| compound | symmetry | system | theory | remark | result |
|---|---|---|---|---|---|
| Mg₂CuGeO₄ | Cm, #8 | uniaxial [001] strain of +1.5%, laterally clamped | optB88-vdW | - | electronic density of states near the Fermi level (within about 0.2 eV) 0.317 states/eV per atom; total energy per atom referenced to zero strain 0.874 meV per atom; tension-positive uniaxial stress 1.978 GPa |
| Sn3SiGe4 | P-43m | +1.2% biaxial strain in the (001) plane | PBEsol | - | electronic density of states near the Fermi level (within about 0.2 eV) 0.034 states/eV per atom; total energy per atom referenced to zero strain 2.110 meV per atom; avg. in-plane stress (+ = tension) 1.102 GPa |
| rock-salt EuTe | - | - | PBE | doubtful | electronic density of states near the Fermi level (within about 0.2 eV) 0.611 states/eV per atom; spin polarization ratio near the Fermi energy 86.64 % |
| Mn₅FeSn₂ | Amm2, #38 | pressure: 15 GPa | PBEsol | doubtful | electronic density of states near the Fermi level (within about 0.2 eV) 0.751 states/eV per atom; spin polarization ratio near the Fermi energy 31.70 % |
| Zr2VRu3Si3 | Amm2 | -4.5% uniaxial strain along [100] | LDA | - | electronic density of states near the Fermi level (within about 0.2 eV) 0.825 states/eV per atom; spin polarization ratio near the Fermi energy 1.96 % |
| SrAl₄ | I4/mmm, #139 | +3% biaxial (110) strain at constant perpendicular cell length | PBEsol | - | electronic density of states near the Fermi level (within about 0.2 eV) 0.283 states/eV per atom; total energy per atom referenced to zero strain 16.38 meV per atom; avg. in-plane stress (+ = tension) 3.795 GPa |
| Fe₄CoPt₃ | I4/mmm, #139 | (001) in-plane biaxial strain of +1.2% | r2SCAN | - | electronic density of states near the Fermi level (within about 0.2 eV) 0.837 states/eV per atom; spin polarization ratio near the Fermi energy -68.65 %; maximum spin magnetic moment on a single atom 3.203 μ_B |
| ZrTa₃N₄ | R3̄m, #166 | pressure: 2 GPa | PBEsol | - | electronic density of states near the Fermi level (within about 0.2 eV) 0.411 states/eV per atom |